Computed values

BiInN<sub>4</sub>Sc<sub>2</sub> (#123), +2% biaxial strain in (001), no Poisson relaxation
functional: PET-OMat-S (machine-learned potential)
elastic strain energy: 12.15 meV atom⁻¹
average in-plane stress (σ<sub>xx</sub> + σ<sub>yy</sub>)/2 (tensile > 0): 6.856 GPa

BiP (R3m)
functional: DFT (PBE)
remark: without LO-TO splitting
highest optical phonon frequency at Γ: 216 cm-1

MoS<sub>8</sub>SnW<sub>2</sub> (#156), -1% uniaxial deformation along [11-20]
functional: rev-vdW-DF2
average DOS within approximately ±0.4 eV of the Fermi level: 0.077 states/eV per atom

FeRuSe<sub>4</sub> (#10)
functional: DFT-LDA
remark: doubtful: the gap is so narrow that the bands may be inverted
conduction-band effective mass: 1.27 m_e